DFT results

crystal  space group  theory  remark  net spin moment [μ_B/atom]
K2Ba4C12H7  P-3m1  r2SCAN+rVV10  -  0.00
Sc2Nb2AlC2Cl  P63/mmc  r²SCAN  -  0.00
Ag₁₀AuTc(PO₄)₄  No. 82  r²SCAN  the magnetic order is undecided  0.12
Rb2Mg7Te8  P-4m2  r2SCAN+rVV10  -  0.00
Ti₅NbC₄  No. 12  r²SCAN  the magnetic order is undecided  0.06
BaRh₂B₂  No. 70  r²SCAN  -  0.00
ordered HfTe₀.₅S₁.₅  No. 164  r2SCAN+rVV10  -  0.00
Hg₃Ti₅Br₄Cl₆  No. 8  rev-vdW-DF2  -  0.00
RbB₄CN₃  No. 194  r²SCAN  -  0.00
Co₂₈Ni  No. 217  r²SCAN  -  1.79
CaMn₂O₄  No. 62  r2SCAN+U  -  0.00
MgPtCdGa  P-3m1  r²SCAN  -  0.00